First-principles data

r²SCAN predicts that Zr$_{2}$GaN (zirconium gallium nitride) in P6$_{3}$/mmc has a formation energy of -1.27 eV/atom.